Computed values

MoSe2, 2D slab by rSCAN → electron affinity 3.81 eV
InGaZnO4 [R3m] by PBE → lattice constant a 3.360 Å, lattice constant c 26.15 Å
Ta2NbRu3 [P4/mmm], (110) surface, 4.3 Å film by PBE → mean distance to the nearest neighbour 2.593 Å, distance between the film's outermost nuclei 2.163 Å, shortest distance between two atoms 2.561 Å
In2AlPAs2 [Cm], neutral missing Al atom (V_Al), 30-atom cell, from the pure elements by MACE-MPA-0 (machine-learned potential) → formation energy 2.93 eV